DFT results

r²SCAN+rVV10 run on RuPt4Ni3 (I4/mmm) finished: formation energy from the elements = -0.05 eV atom⁻¹
MACE-MPA-0 (machine-learned potential) run on Ce2AgAuSn2 (P3m1) finished: formation energy from the elements = -0.61 eV atom⁻¹
DFT-LDA run on Mg3Ru2In2 (R-3m) (remark: doubtful: it includes the strain energy of another functional's geometry) finished: formation energy from the elements = -0.08 eV atom⁻¹
SevenNet-0 (machine-learned potential) run on HgZnSTe (R3m) finished: formation energy from the elements = -0.36 eV atom⁻¹